Calculated properties

* AgBGeS4 (I-4): PET-MAD-S 1.6 (machine-learned potential) GH 25.31 GPa, E_VRH 65.67 GPa, elastic modulus C11 83.20 GPa, elastic modulus C12 31.92 GPa, elastic modulus C13 45.39 GPa, elastic modulus C33 74.83 GPa
* WGa (I41/amd): PBEsol formation energy 0.44 eV per atom
* orthorhombic MoRu3 (Pmm2), uniaxial strain ∥ [010]: +2%: BLYP electronic density of states near the Fermi level (within about 0.2 eV) 0.951 states/eV per atom, avg. Fermi velocity vF 4.588 10⁵ m/s
* C18H19F2FeN6O3S2 (Cc): r²SCAN+rVV10 VRH Poisson's ratio 0.338
* tetragonal Cs2GeBr4 (I4/mmm): MS0 computed Eg 1.44 eV
* TiRhPtCu (Pmmm), at 4.5 GPa: HISS electronic density of states near the Fermi level (within about 0.2 eV) 0.134 states/eV per atom
* monoclinic TaAg5 (C2/m): r²SCAN formation energy 0.23 eV per atom
* orthorhombic ordered Sc0.6In0.4N (Immm): PBEsol polycrystalline shear wave velocity 4.510 km/s, Debye characteristic temperature from elastic data 655.2 K